When Zn3MgO (Pm-3m) is calculated with HSEsol+SOC (remark: without LO-TO splitting), the ω$_{max}$(Γ) is 272 1/cm.

When CdSiBr$_6$ (R$\bar{3}$, no. 148) is calculated with PET-MAD-S 1.6 (machine-learned potential) (remark: without LO-TO splitting), the ω$_{max}$(Γ) is 296 1/cm.

When LaYRu2CSi2 (Cm) is calculated with PET-OMat-S (machine-learned potential) (remark: without LO-TO splitting), the ω$_{max}$(Γ) is 826 1/cm.

When SrScIr$_2$Ga$_2$ (P$\bar{3}$m1, no. 164) is calculated with vdW-DF2 (remark: without LO-TO splitting), the ω$_{max}$(Γ) is 205 1/cm.

We ran GGA-PBEsol on FeCo$_3$Ni$_3$ (P6$_3$/m, no. 176) (remark: without LO-TO splitting) and found that its ω$_{max}$(Γ) is 308 1/cm.

We ran PET-MAD-S 1.6 (machine-learned potential) on Al$_6$PAs$_5$ (R3, no. 146) (remark: without LO-TO splitting) and found that its ω$_{max}$(Γ) is 398 1/cm.

We ran GFN1-xTB (tight binding) on Zr$_2$TiSe$_6$ (P$\bar{3}$1m, no. 162) (remark: doubtful: it relaxed to a cell whose proportions differ from the given one's by over 8%; without LO-TO splitting) and found that its ω$_{max}$(Γ) is 231 1/cm.

When CeV2 (P6/mmm) is calculated with GGA-PBEsol (remark: without LO-TO splitting), the ω$_{max}$(Γ) is 201 1/cm.

We ran GGA-PBEsol on Rb2Cd2PBi (P4mm) (remark: without LO-TO splitting) and found that its ω$_{max}$(Γ) is 210 1/cm.

When C$_8$H$_{18}$N$_2$O$_4$ (C2/m, no. 12) (at 6 GPa) is calculated with PET-OMat-S+D3(BJ) (machine-learned potential) (remark: without LO-TO splitting), the ω$_{max}$(Γ) is 3118 1/cm.

We ran MACE-MPA-0 (machine-learned potential) on W$_5$AlN$_6$ (P3m1, no. 156) (remark: without LO-TO splitting) and found that its ω$_{max}$(Γ) is 601 1/cm.

When ZrNbNi$_2$Si$_4$ (P4mm, no. 99) is calculated with PET-OMat-S (machine-learned potential) (remark: without LO-TO splitting), the ω$_{max}$(Γ) is 378 1/cm.